Computed values

Calculations on In$_2$GaTeSe$_2$ (Cm, monoclinic) (-3% uniaxial strain along [100], other dimensions held) with rev-vdW-DF2 yield a computed band-gap energy of 0.32 eV.
Calculations on C$_2$BrNO (P-1, triclinic) (on the lattice of C2ClNO) with HSE06+D3 yield a computed band-gap energy of 4.30 eV.
Calculations on HRhS$_2$ (Pmn2$_1$, orthorhombic) with sX-LDA (remark: doubtful: the k-points may have missed a band edge, or a crossing of bands) yield a computed band-gap energy of 1.37 eV.
Calculations on CsMnCl$_3$ (Pm-3m, cubic) with HSE06 yield a computed band-gap energy of 5.52 eV.
With r2SCAN, we obtain for Zn$_7$HgSe$_7$Te (P3m1, trigonal) (+2% uniaxial strain along [0001], other dimensions held) a computed band-gap energy of 0.46 eV.
With r2SCAN, we obtain for MgLa$_3$N (Pmmm, orthorhombic) (-3% biaxial strain in the (010) plane) a computed band-gap energy of 0.00 eV.
With DD-PBE0+SOC, we obtain for C2H6IP (Pbca) a computed band-gap energy of 5.18 eV.
With PBEsol, we obtain for HfTi$_2$Cu$_4$Si$_4$ (Imm2, orthorhombic) (+0.5% biaxial strain in the (010) plane) a computed band-gap energy of 0.00 eV.
With r2SCAN, we obtain for Pb$_2$CdSnTe$_4$ (R3m, rhombohedral) (-1.5% uniaxial strain along [0001], other dimensions held) a computed band-gap energy of 0.36 eV.
Calculations on HfZrSbP (P-6m2) with HISS yield a computed band-gap energy of 0.00 eV.
With r2SCAN, we obtain for CdCu$_3$O$_4$ (R-3m, rhombohedral) a computed band-gap energy of 0.00 eV.
With GLLB-SC, we obtain for Sr$_2$TaNbN$_2$O$_4$ (P4cc, tetragonal) a computed band-gap energy of 3.22 eV.